Computed values

formula; symmetry; system; functional; result
A15 V₃Sn; -; -1% uniaxial strain along [110]; DFT-r2SCAN; "density ρ 7.511 g/cm^3; mean distance to the closest neighbouring atom 2.538 Å; shortest Sn nearest-neighbour distance 2.755 Å; longest center-to-vertex distance in the Sn coordination polyhedron 2.760 Å; mean lateral strain ε_lat 0.447 %"
monoclinic Pd1 Sn3 Sr2; No. 8; -; DFT-PBEsol; "density ρ 6.593 g/cm^3; mean distance to the closest neighbouring atom 2.911 Å; lattice constant a 11.26 Å; cell length b 4.951 Å; cell length c 7.944 Å; angle between the a and c axes of the conventional cell 133.5 °"